Calculated properties

MS-B86bl run on BiSnIn [F-43m] finished: energy of formation = 0.08 eV per atom
PBEsol run on Zn3Au4Sn [Im-3m] finished: energy of formation = -0.09 eV per atom